DFT results

Pb3MoO6 (space group R-3) by PBEsol → elastic tensor component C$_{13}$ 79.39 GPa, elastic tensor component C$_{33}$ 105.0 GPa, elastic tensor component C$_{44}$ 15.74 GPa, Voigt-Reuss-Hill Poisson ratio ν$_{VRH}$ 0.412, polycrystalline longitudinal elastic wave velocity v$_{l}$ 3.642 km/s, transverse elastic wave velocity in the polycrystal 1.408 km/s